Computed values

At the transition-state theory with Eckart tunneling on r2SCAN-D4//ωB97X-D3(BJ) level, the gas-phase reaction MoOF4 + Si(NH2)4 → MoO(NH2)F3 + SiF(NH2)3 (second reactant: a molecular model of an amino group; surface modeled: silicon nitride) (remark: not checked against measurements; overstated, as the saddle lies below the reactants) shows a log10 of the rate constant in cm³ molecule⁻¹ s⁻¹ (100 °C, high-pressure limit) of -14.5, a log10 of the rate constant in cm³ molecule⁻¹ s⁻¹ (200 °C, high-pressure limit) of -14.6, a log10 of the rate constant in cm³ molecule⁻¹ s⁻¹ (300 °C, high-pressure limit) of -14.6 and a log10 of the rate constant in cm³ molecule⁻¹ s⁻¹ (400 °C, high-pressure limit) of -14.6.

According to transition-state theory with Eckart tunneling on ωB97M-V//ωB97X-D3(BJ), the gas-phase protolysis Ir(C2H4)2Cp + N2H4 → Ir(NH2NH)(C2H4)2 + CpH (remark: this method missed its lab check on rates) has a log10 of the rate constant in cm³ molecule⁻¹ s⁻¹ (100 °C, high-pressure limit) of -36.7, a log10 of the rate constant in cm³ molecule⁻¹ s⁻¹ (200 °C, high-pressure limit) of -32.1, a log10 of the rate constant in cm³ molecule⁻¹ s⁻¹ (300 °C, high-pressure limit) of -29.1 and a log10 of the rate constant in cm³ molecule⁻¹ s⁻¹ (400 °C, high-pressure limit) of -26.9.

According to transition-state theory with Eckart tunneling on r2SCAN-D4//ωB97X-D3(BJ), the gas-phase conversion of TiI4 to Ti(SiH3)I3 via silylation by SiH4 with release of HI (remark: not checked against measurements) has a log10 of the rate constant in cm³ molecule⁻¹ s⁻¹ (100 °C, high-pressure limit) of -39.4, a log10 of the rate constant in cm³ molecule⁻¹ s⁻¹ (200 °C, high-pressure limit) of -33.5, a log10 of the rate constant in cm³ molecule⁻¹ s⁻¹ (300 °C, high-pressure limit) of -29.6 and a log10 of the rate constant in cm³ molecule⁻¹ s⁻¹ (400 °C, high-pressure limit) of -26.9.

At the transition-state theory with Eckart tunneling on CCSD(T)//ωB97X-D3(BJ) level, the gas-phase abstraction SiCl4 + CH3 → SiCl3 + CH3Cl (remark: this method's rates of abstraction were about tenfold off measurements) shows a log10 of the rate constant in cm³ molecule⁻¹ s⁻¹ (100 °C, high-pressure limit) of -31.3, a log10 of the rate constant in cm³ molecule⁻¹ s⁻¹ (200 °C, high-pressure limit) of -27.2, a log10 of the rate constant in cm³ molecule⁻¹ s⁻¹ (300 °C, high-pressure limit) of -24.6 and a log10 of the rate constant in cm³ molecule⁻¹ s⁻¹ (400 °C, high-pressure limit) of -22.7.

According to transition-state theory with Eckart tunneling on PW6B95-D3(BJ)//ωB97X-D3(BJ), the gas-phase insertion Pt(CH3)3Cp + SiH2 → Pt(SiH2CH3)(CH3)2Cp (remark: the same calculation in ωB97M-V missed its lab check on rates; may be far slower at low pressure) has a log10 of the rate constant in cm³ molecule⁻¹ s⁻¹ (100 °C, high-pressure limit) of -14.0, a log10 of the rate constant in cm³ molecule⁻¹ s⁻¹ (200 °C, high-pressure limit) of -14.2, a log10 of the rate constant in cm³ molecule⁻¹ s⁻¹ (300 °C, high-pressure limit) of -14.3 and a log10 of the rate constant in cm³ molecule⁻¹ s⁻¹ (400 °C, high-pressure limit) of -14.3.

According to transition-state theory with Eckart tunneling on ωB97M-V//ωB97X-D3(BJ), the gas-phase addition VOCl3 + SiH4 → VH(SiH3O)Cl3 (remark: not checked against measurements; may be far slower at low pressure) has a log10 of the rate constant in cm³ molecule⁻¹ s⁻¹ (100 °C, high-pressure limit) of -28.5, a log10 of the rate constant in cm³ molecule⁻¹ s⁻¹ (200 °C, high-pressure limit) of -25.2, a log10 of the rate constant in cm³ molecule⁻¹ s⁻¹ (300 °C, high-pressure limit) of -23.1 and a log10 of the rate constant in cm³ molecule⁻¹ s⁻¹ (400 °C, high-pressure limit) of -21.6.

According to transition-state theory with Eckart tunneling on ωB97M-V//ωB97X-D3(BJ), the gas-phase formation of SiH2ClOCH(CH3)2 and HCl from SiH2Cl2 and CH3CH(CH3)OH by protonolysis (remark: this method missed its lab check on rates) has a log10 of the rate constant in cm³ molecule⁻¹ s⁻¹ (100 °C, high-pressure limit) of -19.3, a log10 of the rate constant in cm³ molecule⁻¹ s⁻¹ (200 °C, high-pressure limit) of -18.5, a log10 of the rate constant in cm³ molecule⁻¹ s⁻¹ (300 °C, high-pressure limit) of -17.9 and a log10 of the rate constant in cm³ molecule⁻¹ s⁻¹ (400 °C, high-pressure limit) of -17.5.

According to transition-state theory with Eckart tunneling on PW6B95-D3(BJ)//ωB97X-D3(BJ) (ωB97X-V for some structures), the gas-phase oxidative addition MoCp(CO)(NO) + HCl → MoHCpCl(CO)(NO) (remark: the same calculation in ωB97M-V missed its lab check on rates; in ωB97M-V at 300 °C it's limited by collisions, so only an upper bound; overstated, as the saddle lies below the reactants; may be far slower at low pressure) has a log10 of the rate constant in cm³ molecule⁻¹ s⁻¹ (100 °C, high-pressure limit) of -9.4, a log10 of the rate constant in cm³ molecule⁻¹ s⁻¹ (200 °C, high-pressure limit) of -9.4, a log10 of the rate constant in cm³ molecule⁻¹ s⁻¹ (300 °C, high-pressure limit) of -9.3 and a log10 of the rate constant in cm³ molecule⁻¹ s⁻¹ (400 °C, high-pressure limit) of -9.3.

At the transition-state theory with Eckart tunneling on r2SCAN-D4//ωB97X-D3(BJ) level, the bimolecular gas-phase exchange Hf(CH3O)4 + AlH3 → HfH(CH3O)3 + AlH2(CH3O) (remark: not checked against measurements; in ωB97M-V at 300 °C it's limited by the products' separation, so only an upper bound; overstated, as the saddle lies below the reactants; the pair may be trapped as a complex) shows a log10 of the rate constant in cm³ molecule⁻¹ s⁻¹ (100 °C, high-pressure limit) of -11.1, a log10 of the rate constant in cm³ molecule⁻¹ s⁻¹ (200 °C, high-pressure limit) of -10.2, a log10 of the rate constant in cm³ molecule⁻¹ s⁻¹ (300 °C, high-pressure limit) of -9.8 and a log10 of the rate constant in cm³ molecule⁻¹ s⁻¹ (400 °C, high-pressure limit) of -9.5.

At the transition-state theory with Eckart tunneling on PW6B95-D3(BJ)//ωB97X-D3(BJ) level, the gas-phase reaction Si(CH3)2(N(CH3)2)2 + cyclo[CH2SiH2CH2SiH2] → Si(CH3)2(N(CH3)2)(CH2SiH2CH2SiH2N(CH3)2) (second reactant: a molecular model of a carbosilane ring of two Si; surface modeled: a low-k organosilicate) (remark: not checked against measurements) shows a log10 of the rate constant in cm³ molecule⁻¹ s⁻¹ (100 °C, high-pressure limit) of -38.0, a log10 of the rate constant in cm³ molecule⁻¹ s⁻¹ (200 °C, high-pressure limit) of -33.6, a log10 of the rate constant in cm³ molecule⁻¹ s⁻¹ (300 °C, high-pressure limit) of -30.7 and a log10 of the rate constant in cm³ molecule⁻¹ s⁻¹ (400 °C, high-pressure limit) of -28.6.

According to transition-state theory with Eckart tunneling on PW6B95-D3(BJ)//ωB97X-D3(BJ), the gas-phase reaction Mo(MeCp)(CO)2(NO) + C6H5OH → Mo(OC6H5)(CO)2(NO) + MeCpH (second reactant: a molecular model of a phenolic hydroxyl; surface modeled: an oxidised carbon mask, or a resist; MeCpH: 1-methylcyclopentadiene) (remark: not checked against measurements) has a log10 of the rate constant in cm³ molecule⁻¹ s⁻¹ (100 °C, high-pressure limit) of -32.6, a log10 of the rate constant in cm³ molecule⁻¹ s⁻¹ (200 °C, high-pressure limit) of -29.0, a log10 of the rate constant in cm³ molecule⁻¹ s⁻¹ (300 °C, high-pressure limit) of -26.7 and a log10 of the rate constant in cm³ molecule⁻¹ s⁻¹ (400 °C, high-pressure limit) of -25.1.

At the transition-state theory with Eckart tunneling on ωB97M-V//ωB97X-D3(BJ) level, the gas-phase reaction RuO4 + Si(NH2)4 → RuO3(NHSi(NH2)3)(OH) (second reactant: a molecular model of an amino group; surface modeled: silicon nitride) (remark: not checked against measurements; spin-contaminated; part of the path wasn't followed, so the barrier may be higher) shows a log10 of the rate constant in cm³ molecule⁻¹ s⁻¹ (100 °C, high-pressure limit) of -31.5, a log10 of the rate constant in cm³ molecule⁻¹ s⁻¹ (200 °C, high-pressure limit) of -27.8, a log10 of the rate constant in cm³ molecule⁻¹ s⁻¹ (300 °C, high-pressure limit) of -25.3 and a log10 of the rate constant in cm³ molecule⁻¹ s⁻¹ (400 °C, high-pressure limit) of -23.5.

According to transition-state theory with Eckart tunneling on ωB97M-V//ωB97X-D3(BJ), the gas-phase abstraction TaF5 + SiH3 → TaF4 + SiH3F (remark: not checked against measurements; strong spin-orbit coupling is left out) has a log10 of the rate constant in cm³ molecule⁻¹ s⁻¹ (100 °C, high-pressure limit) of -14.9, a log10 of the rate constant in cm³ molecule⁻¹ s⁻¹ (200 °C, high-pressure limit) of -14.6, a log10 of the rate constant in cm³ molecule⁻¹ s⁻¹ (300 °C, high-pressure limit) of -14.3 and a log10 of the rate constant in cm³ molecule⁻¹ s⁻¹ (400 °C, high-pressure limit) of -14.1.

According to transition-state theory with Eckart tunneling on ωB97M-V//ωB97X-D3(BJ), the abstraction InCl3(g) + H(g) → InCl2(g) + HCl(g) (remark: overstated, as the saddle lies below the reactants) has a log10 of the rate constant in cm³ molecule⁻¹ s⁻¹ (100 °C, high-pressure limit) of -11.2, a log10 of the rate constant in cm³ molecule⁻¹ s⁻¹ (200 °C, high-pressure limit) of -11.0, a log10 of the rate constant in cm³ molecule⁻¹ s⁻¹ (300 °C, high-pressure limit) of -10.8 and a log10 of the rate constant in cm³ molecule⁻¹ s⁻¹ (400 °C, high-pressure limit) of -10.7.

At the transition-state theory with Eckart tunneling on CCSD(T)//ωB97X-D3(BJ) level, the bimolecular gas-phase exchange AlCl3 + SiH2I2 → AlCl2I + SiH2ClI (remark: not checked against measurements; its basis overbinds saddles with such heavy atoms, so the barrier is probably too low) shows a log10 of the rate constant in cm³ molecule⁻¹ s⁻¹ (100 °C, high-pressure limit) of -21.0, a log10 of the rate constant in cm³ molecule⁻¹ s⁻¹ (200 °C, high-pressure limit) of -19.8, a log10 of the rate constant in cm³ molecule⁻¹ s⁻¹ (300 °C, high-pressure limit) of -18.9 and a log10 of the rate constant in cm³ molecule⁻¹ s⁻¹ (400 °C, high-pressure limit) of -18.3.

At the transition-state theory with Eckart tunneling on PW6B95-D3(BJ)//ωB97X-D3(BJ) level, the gas-phase reaction Al(CH3CH(CH3)O)(CH3)2 + SiH(NH2)3 → AlH(CH3)2 + Si(NH2)3(OCH(CH3)2) (second reactant: a molecular model of a hydride on nitride; surface modeled: silicon nitride) (remark: not checked against measurements; overstated, as the saddle lies below the reactants) shows a log10 of the rate constant in cm³ molecule⁻¹ s⁻¹ (100 °C, high-pressure limit) of -15.7, a log10 of the rate constant in cm³ molecule⁻¹ s⁻¹ (200 °C, high-pressure limit) of -16.0, a log10 of the rate constant in cm³ molecule⁻¹ s⁻¹ (300 °C, high-pressure limit) of -16.1 and a log10 of the rate constant in cm³ molecule⁻¹ s⁻¹ (400 °C, high-pressure limit) of -16.2.